Calculated properties

Within PBE+U, LaCu3Fe4O12 (space group Im-3) is found to have a formation enthalpy of -1.60 eV/atom.

K3PdP2I (space group P21/m) was studied in DD-r²SCANH with spin-orbit coupling, where its minimum direct energy gap less the fundamental gap with the dielectric-dependent hybrid DD-r²SCANH equals 0.05 eV.

orthorhombic ZnFe₅O₈ (space group Pmma, orthorhombic) was studied in r²SCAN+U, where its maximum magnetic moment on an individual atom equals 4.01 Bohr magnetons, its saturation magnetic polarisation Js equals 1.23 T and its magnetic energy difference ΔE = E_other − EFM (lowest-energy other order) equals -63 meV per magnetic atom. As measured, Zn0.5Fe2.5O4 (alloy, spinel, Fd-3m) has a saturation moment per atom of 0.829 μB.

trigonal Y₂GeCl₂ (space group P3̄m1, trigonal) was studied in HSEsol, where its formation enthalpy equals -1.86 eV/atom.

triclinic WSe₃Br₆ (space group P1̄, triclinic) was studied in r²SCAN+rVV10, where its mass density equals 5.01 g/cc, its ΔE vs. competing phases equals 20 meV/atom and its cohesive energy per atom equals 2.90 eV/atom.

Within PBE, orthorhombic UMn₂P₂ (space group Pnma, orthorhombic) is found to have a formation enthalpy of -0.67 eV/atom.

Within r²SCAN, monoclinic CsAuTeO₅ (space group C2/m, monoclinic) is found to have a formation enthalpy of -1.02 eV/atom.

Within r²SCAN+rVV10, TiTa8Te (space group P4/nmm) is found to have an average volume per atom of 18.8 Å^3/atom.

monoclinic Cr₃O₅ (space group C2/c, monoclinic) (double counting: following, kelvin: 600) was studied in PBEsol+DMFT at 600 K, where its share of the density of states projected onto magnetic ions at the poorer gap edge in dynamical mean-field theory (0 if there is no gap or a wide band sets it) equals 0.0 %.

Fe5CoB2 (space group C2/m) (double counting: fixed, kelvin: 1200) was studied in PBEsol+DMFT at 1200 K with a fixed double counting, where its share of the density of states projected onto magnetic ions at the poorer gap edge in dynamical mean-field theory (0 if there is no gap or a wide band sets it) equals 0.0 %.

Within HSE06, hexagonal BaSrO₂ (space group P6₃/mmc, hexagonal) is found to have a computed direct gap Eg^dir of 4.36 eV.

orthorhombic Hf₂IBr₃ (space group Pmn2₁, orthorhombic) was studied in r²SCAN+rVV10, where its average volume per atom equals 26.9 Å^3/atom.

orthorhombic Sr₄MnO₅ (space group Pmn2₁, orthorhombic) was studied in r²SCAN, where its net magnetization equals 0.00 Bohr magnetons per atom.

Within r²SCAN+U, monoclinic ZnMnF₄ (space group P2/c, monoclinic) is found to have a net magnetization of 0.00 Bohr magnetons per atom.

Within PBEsol, cubic perovskite CaNiH₃ is found to have a computed bandgap energy of 0.00 eV.

Within PBE, CsMnTe2 (space group I-42d) is found to have a maximum magnetic moment on an individual atom of 3.69 Bohr magnetons, a saturation magnetic polarisation Js of 0.00 T and a magnetic energy difference ΔE = E_other − EFM (lowest-energy other order) of -5 meV per magnetic atom.

Within HSE06, monoclinic NaBiHf₂O₆ (space group Pc, monoclinic) is found to have a computed direct gap Eg^dir of 5.01 eV.

Within r²SCAN, orthorhombic ThHfPt₂ (space group Pmn2₁, orthorhombic) (nonmagnetic calculation) is found to have a mass density of 15.48 g/cc, a cohesive energy per atom of 7.14 eV/atom and a N(EF) of 0.652 per eV per atom.

Within r²SCAN+D4 with independent particles and HSE06's gap, at long wavelengths, orthorhombic La₂SeS₂ (space group Pnma, orthorhombic) (gap: HSE06, wavelength: 589, thickness: 500) is found to have a long-wavelength refractive index (IPA) of 2.66 and a static birefringence Δn (IPA) of 0.038.

Within HSE06, Na2GeTeO6 (space group P21/c) is found to have a computed direct gap Eg^dir of 2.76 eV.

monoclinic Al₂O₂ClF (space group P2₁/m, monoclinic) was studied in vdW-DF-cx, where its net magnetization equals 0.00 Bohr magnetons per atom.

Within PBE, quartz-type BeF₂ (space group P3₁21, trigonal) is found to have a rigidity modulus of 23 GPa and a modulus of elasticity of 48 GPa.

monoclinic Na₃BS₃ (space group C2/c, monoclinic) was studied in PBE, where its net magnetization equals 0.00 Bohr magnetons per atom.

orthorhombic Ca₃Al₂Ge₂ (space group Immm, orthorhombic) was studied in PBE, where its average volume per atom equals 25.1 Å^3/atom.